Task: estimate the rev-vdW-DF2//r2SCAN+rVV10 result for the reaction SiH2* → SiH* + H* (decomposition of an adsorbed fragment; the group's H moves to a surface Ge atom that is bonded to its site) bridging neighbouring atoms of two dimers in one row (Ge and Ge) on otherwise bare Ge(001)-(2×1) strained −3.0% in plane (2.41 nm² supercell) (remark: not checked against measurements).
Answer: reaction energy (to the product, at the best site found) -0.07 eV

Task: estimate the rev-vdW-DF2 result for CH3CCH* → CH3CC* + H* on the Al-terminated D0₂₃ ZrAl3(110) surface (remark: not checked against measurements).
Answer: reaction energy (each species adsorbed separately) 0.77 eV

Task: estimate the rev-vdW-DF2 result for the TiSi2(111) surface reaction SiH3CH3* → SiH2CH3* + H* (C54 structure, Si-terminated slab, 17.6 at./nm² of preadsorbed Ti) (supercell area of 1.36 nm²) (remark: not checked against measurements; the program warned about an electronic state; an adsorbed state may be short-lived; it may split as it lands).
Answer: reaction energy (each species adsorbed separately) -0.77 eV

Task: estimate the r2SCAN+rVV10 result for the etch step (*O)2SiF2 + HF(g) + NH3(g) → (*O)SiF3 + *OH + NH3(g) (HF breaking the Si-O back bond, with NH3 as the proton's relay) on amorphous SiO2 slab with an areal density of 4.1 OH per nm² (site with one Si atom initially bonded to two F (1.58, 1.58 Å) and two O (1.59, 1.61 Å), 1.45 nm² surface cell) (remark: not checked against measurements; one patch of a glass that a learned potential made; one site of one small amorphous model; the reference surface relaxed to a lower form; the surface is metastable, as it has a lower form).
Answer: reaction energy (from the separated reactants to the separated products) -0.32 eV and reaction energy (from the separated reactants to the separated products, at the best site found) -0.53 eV

Task: estimate the rev-vdW-DF2 result for the reaction dmap* → CH3N(CH3)CH2C(CH3)O* + H* on Al-terminated NiAl(100) (dmap: 1-dimethylamino-2-propoxide) (remark: not checked against measurements).
Answer: reaction energy (each species adsorbed separately) -0.30 eV

Q: What does optB88-vdW//rev-vdW-DF2 give for CH2C(CH2)NCH* → CH2C(CH2)N* + CH* on the Ni/Si-terminated NiSi(010) surface (b < a < c) (remark: not checked against measurements)?
A: The reaction energy (each species adsorbed separately) is -0.58 eV.

Q: What does r2SCAN+rVV10//rev-vdW-DF2 give for the surface reaction SiH2I2* → SiH2I* + I* on CsCl-type RuSi (110), Ru/Si-terminated, carrying 7.2 Cl per nm² beforehand (supercell area of 0.97 nm²) (remark: not checked against measurements; the layer rearranges into a higher form than its reference, and a lower one may exist; an adsorbed state may be short-lived; the surface itself rearranges)?
A: The reaction energy (each species adsorbed separately) is -0.47 eV.

Task: estimate the rev-vdW-DF2 result for dissociation of adsorbed CuI into Cu and I on the Al-terminated (001) surface of θ-CuAl2 at a CH3 precoverage of 6.8 nm⁻² (supercell area of 1.46 nm²) (remark: this method puts whole depositions too far uphill; the surface itself rearranges; the layer rearranges into a higher form than its reference, and a lower one may exist; an adsorbed atom has sunk below the surface).
Answer: reaction energy (each species adsorbed separately) -0.10 eV

Q: What does optB88-vdW//rev-vdW-DF2 give for SiH3Cl* dissociation to SiH3* + Cl* on the (111) face of Si-terminated CoSi2 carrying 1.3 ⁱPr-amd per nm² (1.49 nm² cell, iPr-amd: N,N'-diisopropylacetamidinate) (remark: not checked against measurements)?
A: The reaction energy (each species adsorbed separately) is -0.56 eV.

Task: estimate the r2SCAN+rVV10//rev-vdW-DF2 result for the reaction Al(acac)I* → Al(acac)* + I* on Al/Cu-terminated η2-CuAl(001) (axes b < c < a) (acac: acetylacetonate) (remark: this method puts whole depositions too far uphill).
Answer: reaction energy (each species adsorbed separately) 0.60 eV

Task: estimate the r2SCAN+rVV10//rev-vdW-DF2 result for the reaction Hf(Cp)* → Hf(cyclo[CCHCHCHCH])* + H* on Hf/N-terminated HfN(100) (remark: this method puts whole depositions too far uphill).
Answer: reaction energy (each species adsorbed separately) -0.31 eV

Task: estimate the r2SCAN+rVV10//rev-vdW-DF2 result for the reaction IrO* → Ir* + O* on Ir(100) (remark: this method puts whole depositions too far uphill).
Answer: reaction energy (each species adsorbed separately) 0.91 eV

Q: What does r2SCAN+rVV10//rev-vdW-DF2 give for the Si3H8* → SiH3SiHSiH3* + H* step on Si-terminated t-MoSi2(112) at a (CH3)3CN precoverage of 2.4 nm⁻² (supercell area of 1.65 nm²) (remark: not checked against measurements; the layer rearranges into a higher form than its reference, and a lower one may exist)?
A: The reaction energy (each species adsorbed separately) is -1.09 eV.

Task: estimate the r2SCAN+rVV10//rev-vdW-DF2 result for SiBr2N(CH3)2* dissociation to SiBrN(CH3)2* + Br* over Si-terminated HfSi(210) (lattice constants b < c < a) (remark: not checked against measurements; a bond is so stretched that an adsorbate may be little more than its pieces).
Answer: reaction energy (each species adsorbed separately) -0.89 eV

Task: estimate the PBE0-D3(BJ) on r2SCAN+rVV10 geometries result for the reaction Si-O + H2 → Si-H + H-O of one molecule with one Si-O bond in a-Zn2SiO4 (on average for 3 bonds taken as representative) (remark: the same calculation in r2SCAN+rVV10 missed its lab check on reaction energies; a learned potential made the glass; the search is unsure in glasses with a metal; reducing the cations instead may be far more favourable; many such bonds gave no path; at some sites the attacked bond doesn't fully break).
Answer: reaction energy (from the free gas and the empty glass, negative if favourable) 1.08 eV

Task: estimate the RPBE//rev-vdW-DF2 result for Cl–H bond scission in adsorbed HCl on Ru(0001) with a Cl precoverage of 6.9 × 10^14 cm⁻² (supercell area of 1.02 nm²) (remark: not checked against measurements; an adsorbed state may be short-lived).
Answer: reaction energy (each species adsorbed separately) -0.01 eV

Q: What does optB88-vdW//rev-vdW-DF2 give for the SiClF3* → SiF3* + Cl* elementary reaction on Si-terminated ZrSi2 ((021) facet, axes c < a < b) (remark: not checked against measurements)?
A: The reaction energy (each species adsorbed separately) is -1.44 eV.

Q: What does RPBE//r2SCAN+rVV10 give for the etch step (*Si)3SiF + NF3(g) → (*Si)2SiF2 + *Si(NF2) (NF3 breaking the Si-Si back bond) on Si(111), with one F on each top Si atom (1.15 nm² cell) (remark: not checked against measurements; a ligand bridges two atoms, which the equation doesn't show; other bonds change too)?
A: The reaction energy (from the separated reactants to the product) is 0.34 eV.

Q: What does rev-vdW-DF2//r2SCAN+rVV10 give for the etch step F2(g) → 2 F (together on the site's own Si), with the surface's Ge-Si and Si-H parted, and Ge-H formed (the first reaction of F2 near the Si-Ge dimer bond of (*Ge)2(*GeH)SiH) on Si0.5Ge0.5(100)-(2×1), with one H on each dimer atom (near the site: one Ge atom starts bonded to H at 1.54, Si at 2.40, Si at 2.41, Si at 2.44 Å, 1.22 nm² cell) (remark: not checked against measurements; one random arrangement of the alloy; other bonds change too)?
A: The reaction energy (from the separated reactants to the product) is -6.97 eV.

Task: estimate the rev-vdW-DF2 result for Ru(CH3CH(CH2)CH3)Cl3* → RuCl3* + CH3CH(CH2)CH3* on the Al/Ru-terminated RuAl(110) surface (remark: this method puts whole depositions too far uphill).
Answer: reaction energy (each species adsorbed separately) 0.36 eV

Q: What does HSE06-D3(BJ)//r2SCAN+rVV10 give for the etch step *Zn + *OH + HF(g) + H2O(g) → *Zn-F + H2O(g) + H2O(g) (HF turning OH into H2O, with H2O as the proton's relay) on hydroxylated (0001) surface of wurtzite ZnO, with bridging OH at 5.6 nm⁻² (cell area 1.08 nm²) (remark: not checked against measurements; the polar slab has an unscreened field)?
A: The reaction energy (from the separated reactants to the separated products, at the best site found) is -0.48 eV.

Task: estimate the optB88-vdW//rev-vdW-DF2 result for the elementary step cyclo[CH2CH2CH2CH2CH]* → cyclo[CH2CH2CH2CHCH]* + H* on the Rh(100) surface (remark: not checked against measurements).
Answer: reaction energy (each species adsorbed separately) -0.39 eV

Task: estimate the rev-vdW-DF2//r2SCAN+rVV10 result for the reaction NH3(g) → NH2* + H* (dissociative adsorption; NH2 goes to the Ga atom and H to the N atom) at two bonded surface atoms (bare Ga and bare N) on bare GaN (10-10) slab subjected to −1.5% in-plane strain (1.28 nm² supercell) (remark: not checked against measurements; a state may be no true minimum).
Answer: reaction energy (from the separated reactants to the product) -1.78 eV

Q: What does rev-vdW-DF2 on r2SCAN+rVV10 geometries give for the reaction Si-C + H2S → Si-SH + H-C of one molecule with one Si-C bond in amorphous silicon oxycarbide with 9% C and no H (modelled as Si42C10O64) (lowest found in a search over such bonds) (remark: the same calculation in r2SCAN+rVV10 missed its lab check on reaction energies; the glass is a bond-switching model)?
A: The reaction energy (from the free gas and the empty glass, negative if favourable) is -1.83 eV.